Computed values

With DFT (LDA), we obtain for a 2D sheet of ClHOTh (R-3m) (2 layers) a conduction band minimum below the vacuum level of 4.18 eV.